First-principles data

According to r2SCAN+rVV10, Al-doped rutile TiO2 with 1 Al replacing Ti and 1 interstitial H per 8 formula units ((001) film at a biaxial strain of -2%, lowest-energy atomic arrangement found, space group P1, ideal rutile basis with a ≤ b) (remark: not checked against measurements) has a lattice parameter a of 4.430 Å, a cell length b of 4.545 Å, a c of 2.980 Å, a formula-unit volume of 30.00 Å3 and a maximum deviation of the cell angles from 90° of 0.8 degrees. According to CCSD(T)//ωB97X-D3(BJ), the gas-phase dissociation Hf(SiH3)Cl3 → Hf(SiH3)Cl2 + Cl (remark: not checked against measurements) has a bond dissociation energy at 0 K of 5.41 eV. According to r2SCAN+rVV10, the band of the Si-O stretch of O bonded to Hf and Si (mixed with the Hf-O stretch of O bonded to Hf and Si; motion of the slab's own bonds; one mode per cell) at the reacting site before the step O-Hf(C5H5)(NMe2)2* → O-HfH(C5H5)(NMe2)* + MeN=CH2 (earlier: HfCp(NMe2)3 binds at O-H and loses NMe2 as HNMe2) on hydroxylated α-cristobalite SiO2(101) (single silanols, 4.9 OH/nm²) (1.6 nm² per periodic cell) (remark: not checked against measurements) has an absolute IR intensity A per cell (E-field perpendicular to the surface) of 340 km/mol. According to r2SCAN with semicore states, a Zn atom (bonded to 4 O at 1.88 to 2.04 Å) in amorphous In-Ga-Zn oxide (In:Ga:Zn = 1:1:2) (defect-free, quenched sample 3) (remark: such values missed their lab check; a learned potential made the glass) has a C_Q(⁶⁷Zn) of 23.4 MHz. According to ωB97M-V//ωB97X-D3(BJ), gaseous ZrCpMe⁺ (cation of: (cyclopentadienyl)(methyl)zirconium) has a spin multiplicity of the lowest electronic state of 2. At the r2SCAN + transition-state theory level, oxygen vacancy (V_O) in amorphous gallium zinc oxide with Ga:Zn = 1:5 (150-atom supercell, sample 2) (remark: a learned potential made the glass; not checked against measurements) shows an Arrhenius E_a of defect diffusivity D, charge +2, 100–400 °C of 1.74 eV and a base-10 logarithm of the diffusivity prefactor D_0 in cm²/s in the +2 charge state, 100–400 °C of -1.1. According to optB88-vdW//r2SCAN+rVV10, the reaction [CH3O3S]* + HfCl4 → Cl* + [CH3O3S]HfCl3* at a full inhibitor layer of methanesulfonic acid (bound by MeSO3H → CH3SO3* + ½ H2; 6.1 per nm²), less one molecule per cell, on bare W(110) (1.48 nm² cell) (remark: not checked against measurements; an unconfirmed saddle) has a TS energy relative to separated reactants of -0.59 eV and an E_a from the adsorbed state of 0.70 eV. According to rev-vdW-DF2, NO adsorbed on the Co (0001) facet has an adsorption-induced change in zero-point energy of 0.06 eV, a Bader net charge Q_ads of -0.64 e, an adsorption-induced work function change at a coverage of one adsorbate per 0.85 nm² of 0.28 eV and a highest unscaled harmonic adsorbate frequency ω_max of 1446 cm⁻¹.